the product complex of the gas-phase ligand exchange HfHI3 + SiH4 → HfH2I2 + SiH3I, singlet; ωB97X-D3(BJ); r(Si–I) for the bond made in the reaction 2.46 Å; Mayer bond order (MBO) of the Si–I bond created during the reaction 1.00
homogeneous gas reaction SiH$_{2}$I$_{2}$ + SiCl$_{3}$ → SiH$_{2}$I + SiCl$_{3}$I (abstraction route); ωB97X-D3(BJ); Si–I bond distance (reacting bond, first reactant) 2.41 Å; Mayer bond order of the reacting Si-I bond in the first reactant 1.18; Hirshfeld charge of Si in the first reactant 0.24 e